Computed values

Si: the Si(001) surface with 1 B and 1 C added, structure f75019 by PBEsol → E − E_initial 0.04 eV